Calculated properties

- interstitial zinc near the interface between amorphous HfO$_2$ and the underlying amorphous In$_3$GaZn$_2$O$_8$, 2.9 Å into the amorphous HfO2 from interface 2, bonded to 5 O at charge +2: r2SCAN (remark: one site in one model; shallow levels aren't counted) stable defect charge from VBM to CBM of amorphous In$_3$GaZn$_2$O$_8$ 2 e